1. Al8Fe4Er in I4/mmm: r²SCAN local magnetic moment on Er excluding 4f moments -0.11 μ_B, local magnetic moment on Fe excluding 4f moments 1.98 μ_B
2. Ca3Er2PuN6 in C2/m: r²SCAN local magnetic moment on Pu excluding 4f moments 2.34 μ_B